Calculated properties

O-doped GaN (P63mc, 6.25% of N sites substituted, 2.7×10²¹ cm⁻³), non-SOC calculation, ordered array of neutral impurities, host at its undoped r2SCAN lattice constants / DFT (r2SCAN) (remark: not checked against measurements) / shift of the valence band edge on doping (aligned at the host's cores) -0.097 eV / spectral weight kept by the valence band edge 90 % / share of the valence band edge on O 0.7 % / shift of the conduction band edge on doping (aligned at the host's cores) -0.423 eV / spectral weight kept by the conduction band edge 91 % / share of the conduction band edge on O 5.7 %
SiGe (F-43m) with Sn replacing 3.7% of the Ge atoms (8.7×10²⁰ cm⁻³), chemically ordered alloy, periodic neutral impurities, r2SCAN lattice of the undoped host, spin-orbit coupling neglected / TASK on r2SCAN geometries (remark: not checked against measurements) / shift of the valence band edge on doping (aligned at the host's cores) 0.042 eV / spectral weight kept by the valence band edge 98 % / share of the valence band edge on Sn 4.3 % / shift of the conduction band edge on doping (aligned at the host's cores) 0.003 eV / spectral weight kept by the conduction band edge 99 % / share of the conduction band edge on Sn 2.0 %
InP (F-43m) with Ge on 1.56% of the In sites (3.1×10²⁰ cm⁻³), periodic array of neutral dopants, at the undoped r2SCAN+rVV10 lattice, no spin-orbit coupling / DFT (r2SCAN) (remark: not checked against measurements; its carriers are neither clearly free nor bound) / shift of the valence band edge on doping (aligned at the host's cores) -0.017 eV / spectral weight kept by the valence band edge 99 % / share of the valence band edge on Ge 0.1 %
P42/mnm phase of SnO₂ containing 1.1×10²¹ fluorine atoms per cm³ in place of 2.08% of its oxygen atoms, non-SOC calculation, ordered array of neutral impurities, host at its undoped r2SCAN lattice constants / DFT (r2SCAN) (remark: not checked against measurements) / shift of the valence band edge on doping (aligned at the host's cores) -0.046 eV / spectral weight kept by the valence band edge 97 % / share of the valence band edge on F 0.1 % / shift of the conduction band edge on doping (aligned at the host's cores) -0.103 eV / spectral weight kept by the conduction band edge 99 % / share of the conduction band edge on F 0.4 %
SiGe (F-43m) with a substitutional bismuth concentration of 1.5×10²¹ cm⁻³ (6.25% of the germanium sublattice), chemically ordered alloy, periodic neutral impurities, r2SCAN lattice of the undoped host, spin-orbit coupling neglected / TASK on r2SCAN geometries (remark: not checked against measurements) / shift of the valence band edge on doping (aligned at the host's cores) -0.052 eV / spectral weight kept by the valence band edge 99 % / share of the valence band edge on Bi 5.2 % / shift of the conduction band edge on doping (aligned at the host's cores) -0.225 eV / spectral weight kept by the conduction band edge 80 % / share of the conduction band edge on Bi 10 %
P42/mnm phase of SnO₂ containing 1.1×10²¹ cerium atoms per cm³ in place of 4.17% of its tin atoms, non-SOC calculation, ordered array of neutral impurities, host at its undoped r2SCAN lattice constants / TASK on r2SCAN geometries (remark: not checked against measurements) / shift of the valence band edge on doping (aligned at the host's cores) -0.011 eV / spectral weight kept by the valence band edge 98 % / share of the valence band edge on Ce 0.0 % / shift of the conduction band edge on doping (aligned at the host's cores) 0.251 eV / spectral weight kept by the conduction band edge 90 % / share of the conduction band edge on Ce 0.3 %
Si₃Ge (P-4m2) doped with antimony to 7.5×10²⁰ cm⁻³ (6.25% of the germanium sites), chemically ordered alloy, periodic neutral impurities, r2SCAN lattice of the undoped host, spin-orbit coupling neglected / DFT (r2SCAN) (remark: not checked against measurements) / shift of the valence band edge on doping (aligned at the host's cores) -0.044 eV / spectral weight kept by the valence band edge 100 % / share of the valence band edge on Sb 2.7 % / shift of the conduction band edge on doping (aligned at the host's cores) -0.110 eV / spectral weight kept by the conduction band edge 96 % / share of the conduction band edge on Sb 6.0 %
InAs (F-43m) with Ge replacing 3.7% of the In atoms (6.6×10²⁰ cm⁻³), regular array of uncharged dopant atoms, r2SCAN+rVV10-optimized cell of the undoped host, spin-orbit effects omitted / TASK on r2SCAN geometries (remark: not checked against measurements; its carriers are neither clearly free nor bound) / shift of the valence band edge on doping (aligned at the host's cores) -0.037 eV / spectral weight kept by the valence band edge 99 % / share of the valence band edge on Ge 0.3 %